{"compound": "rock-salt PbS", "method": "GGA-PBEsol", "K0 [GPa]": 60, "lab value": "bulk modulus = 52.8 GPa"}
{"compound": "fluorite-type PtAl₂", "method": "GGA-PBE", "K0 [GPa]": 130}
{"compound": "cubic Cs₂ReCl₆", "space_group": "Fm-3m", "method": "MACE-MPA-0 (machine-learned potential)", "K0 [GPa]": 9}
{"compound": "tetragonal Rb₂MgF₄", "space_group": "I4/mmm", "system": "constrained to the K₂MgF₄ lattice", "method": "GGA-PBEsol", "K0 [GPa]": 74}
{"compound": "monoclinic Zr₄Mo₅Fe₃", "space_group": "C2/m", "method": "EAM (force field)", "K0 [GPa]": 205}
{"compound": "orthorhombic TaW", "space_group": "Cmmm", "method": "GGA-PBE", "K0 [GPa]": 247}
{"compound": "monoclinic Ag₂PbSnS₄", "space_group": "C2/m", "method": "PET-OMat-S (machine-learned potential)", "K0 [GPa]": 59}
{"compound": "orthorhombic Cd₅SSe₃Te", "space_group": "Imm2", "method": "PET-OMat-S (machine-learned potential)", "K0 [GPa]": 44}